Computed values

## AuCu₂Y₂Ca [#107]
HSE06 hybrid DFT results
calculated band gap: 0.00 eV

## In₂Ni [#140]
PBEsol+DMFT results
largest lasting moment of a d shell in the paramagnet: 0.036 μB
largest instantaneous moment of a d shell: 0.955 μB
mass enhancement of the quasiparticles: 1.158

## Sn5SSe2Te2 [R3m]
AM05 results
remark: doubtful: it includes the strain energy of another functional's geometry
formation energy: -0.34 eV/atom

## PbBi2TiO6 [R3]
MACE-MPA-0 (machine-learned potential) results
bulk modulus: 64 GPa

## Sn₂InCuBa [#44]
PET-MAD-S 1.6 (machine-learned potential) results
shear modulus (Hill average): 28.10 GPa
Young's modulus (Hill average): 71.16 GPa
Poisson's ratio (Hill average): 0.266
longitudinal speed of sound in a polycrystal: 3.568 km/s
transverse speed of sound in a polycrystal: 2.014 km/s
elastic Debye temperature: 223.7 K

## HfGa5 [Cmmm], on the lattice of HfAl5
HSE06 hybrid DFT results
lowest optical phonon at the zone centre (negative if imaginary): 49.70 cm⁻¹

## MgZnAl [Cmcm]
PET-OMAD-S (machine-learned potential) results
lowest optical phonon at the zone centre (negative if imaginary): 81.71 cm⁻¹

## SnAg₂Se₃ [#44]
DFT-LDA results
calculated band gap: 0.00 eV
measured: SnAg2Se3 (phase not stated): band gap = 0.81 eV (293 K, photoelectric gap, photoconductivity)